Calculated properties

crystal	case	functional	remark	¹⁷⁷Hf isotropic hyperfine parameter a_iso [MHz]	axial part (A∥ − A_iso)/2 of the ¹⁷⁷Hf hyperfine tensor [MHz]
monoclinic HfO2	W_Hf–Ca_Hf, charge -2, spin 1, about C1 symmetry, nucleus: Hf with 7 O at 2.04 to 2.24 Å, 3.4 Å from the atom with the most spin	DD-PBE0 on HSE06 geometries	hardly checked against measurements for such a metal; the isotropic part lacks core polarization	8.34	0.25